Within r²SCAN+rVV10, (benzene)(1,3-cyclohexadiene)ruthenium adsorbed on Ru(0001), with a full layer of H in fcc hollows (coverage 0.99 per nm², intact) is found to have a min. nonbonded d(C···Ru), C in adsorbate, Ru in surface of 3.62 Å and a largest change in Ru-C bond length on adsorption of 0.018 Å.